First-principles data

[sX-LDA] CdScAsS (R3m): calculated minimum direct energy gap = 2.250 eV
[SCAN] B5N4As (I-4m2): calculated minimum direct energy gap = 0.793 eV
[vdW-DF-cx] Pb4SnS4Se (R-3m) (remark: doubtful: the gap is so narrow that the bands may be crossed or inverted): calculated minimum direct energy gap = 0.044 eV
[HSE06] B2PAs (P-4m2), uniaxially strained by -2.4% along [100]: calculated minimum direct energy gap = 1.781 eV
[r2SCAN] InVO4 (Cmcm), +2.25% shear strain between [010] and [001]: calculated minimum direct energy gap = 3.597 eV
[HSE06] Na3Li3TePo2 (Imm2), uniaxially strained by +2.25% along [001]: calculated minimum direct energy gap = 2.458 eV
[HSE06] HfSnO4 (I4_1/amd): calculated minimum direct energy gap = 4.355 eV
[HSE06] Ga2AlBN4 (P-42m), +0.75% shear strain between [100] and [001]: calculated minimum direct energy gap = 4.277 eV